Calculated properties

Compound; Space group; System; Method; Result
Co2PdFe9; P4/mmm; -; EAM (force field); "modulus of rigidity (Hill average) 73.11 GPa; Young's modulus (Voigt–Reuss–Hill average) 193.3 GPa; single-crystal elastic constant C11 314.4 GPa; single-crystal elastic constant C12 79.10 GPa; single-crystal elastic constant C13 156.6 GPa; single-crystal elastic constant C33 220.6 GPa"
infinite-layer SrCuO2; P4/mmm; -; PBEsol; B0 123 GPa
LuCu6N8; Fm-3m; on the lattice of LuCu6O8; r2SCAN; "electronic DOS in a window of about ±0.4 eV centered on the Fermi energy 0.342 states/eV per atom; degree of spin polarisation around EF -22.69 %; modulus of rigidity (Hill average) 35.22 GPa; Young's modulus (Voigt–Reuss–Hill average) 97.19 GPa; single-crystal elastic constant C11 177.8 GPa; single-crystal elastic constant C12 113.2 GPa"
K2SnAs2; Ibam; +1.6% uniaxial strain along [010]; PBEsol; CBM effective mass 0.16 mₑ
ordered WS1.5Se0.5; R3m; -1.2% biaxial strain in the (0001) plane; DD-r2SCANH+SOC; calculated E_gap 1.3 eV
rocksalt YN; -; +0.8% biaxial strain in the (110) plane; SOGGA; "strain energy 2.056 meV atom⁻¹; mean in-plane stress σ∥ (positive = tensile) 2.999 GPa"
CuAg3Mo2Te8; F222; +2% biaxial strain in the (010) plane; r2SCAN+rVV10; "longest Ag–neighbour distance in the first coordination sphere 3.100 Å; (010) out-of-plane strain -1.248 %"
Hf3Ti3CoSeS; P-6; +1.6% biaxial strain in the (0001) plane, other dimensions held; PET-OMAD-S (machine-learned potential); "strain energy 7.284 meV atom⁻¹; mean in-plane stress σ∥ (positive = tensile) 4.472 GPa"